Simulation summary

Crystal, Space group, System, Method, Remark, Result
Zr3AuS, Cmcm, "temperature: 300, mass of: S, mass: 1.0", "Boltzmann equation in r2SCAN, with S's mass set to 1", "without scattering by electrons; metallic, and in good metals electrons carry most of the heat; the lattice part leaves out scattering by electrons, so may be too high", "average lattice thermal conductivity at room temperature (BTE, r2SCAN) with the atomic mass of one element changed 2.68 W/m·K; r2SCAN Boltzmann-transport lattice thermal conductivity κl along the best-conducting direction at room temperature after mass substitution on one element 3.18 W/m·K; lowest directional κL at room temperature (r2SCAN, phonon BTE, mass of one element altered) 1.96 W/m·K; ratio of maximum to minimum directional lattice thermal conductivity at room temperature from the Boltzmann transport equation with r2SCAN and an altered atomic mass for one element 1.62; direction-averaged κL at room temperature without isotope scattering (r2SCAN phonon BTE, modified atomic mass for one element) 2.73 W/m·K; a-axis lattice thermal conductivity κ_lat at room temperature with mass substitution on one element (r2SCAN, phonon BTE) 2.91 W/m·K"
Rh2O3, R-3c, "temperature: 300, grain: 20, mass of: O, mass: 40.0", "Boltzmann equation in r2SCAN, with O's mass set to 40", -, "average lattice thermal conductivity at room temperature (BTE, r2SCAN) with the atomic mass of one element changed 42.81 W/m·K; r2SCAN Boltzmann-transport lattice thermal conductivity κl along the best-conducting direction at room temperature after mass substitution on one element 46.75 W/m·K; lowest directional κL at room temperature (r2SCAN, phonon BTE, mass of one element altered) 40.84 W/m·K; ratio of maximum to minimum directional lattice thermal conductivity at room temperature from the Boltzmann transport equation with r2SCAN and an altered atomic mass for one element 1.14; direction-averaged κL at room temperature without isotope scattering (r2SCAN phonon BTE, modified atomic mass for one element) 42.97 W/m·K; r²SCAN BTE mode-averaged phonon linewidth normalized by frequency at room temperature with mass substitution on one element 0.30 %"
ordered Mg0.5Zn0.5S, "P-4m2, No. 115", "temperature: 300, mass of: Mg, mass: 65.4", "Boltzmann equation in r2SCAN, with Mg's mass set to 65.4", -, "average lattice thermal conductivity at room temperature (BTE, r2SCAN) with the atomic mass of one element changed 26.71 W/m·K; r2SCAN Boltzmann-transport lattice thermal conductivity κl along the best-conducting direction at room temperature after mass substitution on one element 27.67 W/m·K; lowest directional κL at room temperature (r2SCAN, phonon BTE, mass of one element altered) 24.78 W/m·K; ratio of maximum to minimum directional lattice thermal conductivity at room temperature from the Boltzmann transport equation with r2SCAN and an altered atomic mass for one element 1.12; direction-averaged κL at room temperature without isotope scattering (r2SCAN phonon BTE, modified atomic mass for one element) 29.00 W/m·K; r²SCAN BTE mode-averaged phonon linewidth normalized by frequency at room temperature with mass substitution on one element 1.63 %"
CdCuAgSiSe4, "I-4, No. 82", "temperature: 300, mass of: Se, mass: 127.6", "Boltzmann equation in r2SCAN, with Se's mass set to 127.6", -, "average lattice thermal conductivity at room temperature (BTE, r2SCAN) with the atomic mass of one element changed 1.17 W/m·K; r2SCAN Boltzmann-transport lattice thermal conductivity κl along the best-conducting direction at room temperature after mass substitution on one element 1.27 W/m·K; lowest directional κL at room temperature (r2SCAN, phonon BTE, mass of one element altered) 0.99 W/m·K; ratio of maximum to minimum directional lattice thermal conductivity at room temperature from the Boltzmann transport equation with r2SCAN and an altered atomic mass for one element 1.28; direction-averaged κL at room temperature without isotope scattering (r2SCAN phonon BTE, modified atomic mass for one element) 1.20 W/m·K; r²SCAN BTE mode-averaged phonon linewidth normalized by frequency at room temperature with mass substitution on one element 3.97 %"